Computed values

WScSr2S3O3 (Cm, #8) by DFT (r2SCAN) -> Sr-site bond distance averaged over the first neighbor shell 2.815 Å
TlSrFCl2 (P21/m) by r2SCAN+rVV10 -> Sr-site bond distance averaged over the first neighbor shell 2.294 Å